First-principles data

crystal	symmetry	system	theory	remark	surface energy [J/m²]
Mg<sub>3</sub>O<sub>6</sub>W	P2<sub>1</sub>/c	(010) slab, film thickness 10.6 Å	r2SCAN	-	1.29
Pb<sub>3</sub>SSe<sub>4</sub>Sn<sub>2</sub>	I4/mmm	(100) slab, film thickness 8.5 Å	r2SCAN	-	0.22
CaPd4In2	I4/mcm	(100) surface, 7.9 Å film	HSE06	doubtful: it includes the strain energy of another functional's geometry	1.14
InRhO3	Pnma	(100) surface, 10.8 Å film	HISS	doubtful: it includes the strain energy of another functional's geometry	1.83
CrF<sub>8</sub>Sc<sub>2</sub>	C2/m	(110) slab, film thickness 5.1 Å	r2SCAN	-	0.62
Na2ThF6	P-31m	(11-20) surface, 5.6 Å film	r2SCAN	-	0.36
SScSe	P-1	(100) slab, film thickness 14.9 Å	HSE06	-	0.66
GeMoSi	P4/nmm	(100) slab, film thickness 6.8 Å	HISS	doubtful: it includes the strain energy of another functional's geometry	2.35
AgAl<sub>3</sub>Cu<sub>4</sub>	P3m1	(11-20) slab, film thickness 6.8 Å	HISS	doubtful: it includes the strain energy of another functional's geometry	1.10
CaRh2GaGe	P4/nmm	(100) surface, 4.1 Å film	PBEsol	-	1.34
Ir<sub>2</sub>RuSi<sub>2</sub>	P-3m1	(10-11) slab, film thickness 11.4 Å	PBEsol	-	2.35
AgCuOTe	P4/nmm	(100) slab, film thickness 5.6 Å	PBEsol	-	0.47
Pt<sub>6</sub>SiY<sub>2</sub>	C2/m	(001) slab, film thickness 11.7 Å	r2SCAN	-	0.95
LaCoBN	P4/nmm	(100) surface, 12.9 Å film	HSEsol+SOC	doubtful: it includes the strain energy of another functional's geometry	2.09
Al<sub>2</sub>BaSr	Cmcm	(110) slab, film thickness 8.8 Å	MS1	doubtful: it includes the strain energy of another functional's geometry	0.64
CuGaRhTa	F-43m	(110) slab, film thickness 8.6 Å	PBEsol	-	2.04
Au2GeSb	R-3m	(11-20) surface, 4.0 Å film	LDA	doubtful: it includes the strain energy of another functional's geometry	0.82
CNbTi	R3m	(11-20) slab, film thickness 4.6 Å	optPBE-vdW	doubtful: it includes the strain energy of another functional's geometry	2.98
SrAu2Cu	R-3m	(10-10) surface, 5.1 Å film	SevenNet-l3i5 (machine-learned potential)	-	0.70
Rb4IrO4	C2/m	(010) surface, 9.7 Å film	LDA	doubtful: it includes the strain energy of another functional's geometry	0.70
Ag<sub>8</sub>Sb	I4/mmm	(100) slab, film thickness 17.4 Å	LDA	doubtful: it includes the strain energy of another functional's geometry	1.33
Sc2SbSe	P-6m2	(11-20) surface, 7.9 Å film	PET-OMat-S (machine-learned potential)	-	0.81
La2Rh2Ga	Cmce	(110) surface, 5.1 Å film	PET-OMat-S (machine-learned potential)	-	0.93
BrCuO<sub>2</sub>Sr<sub>2</sub>	R-3m	(11-20) slab, film thickness 6.0 Å	SG4	doubtful: it includes the strain energy of another functional's geometry	0.64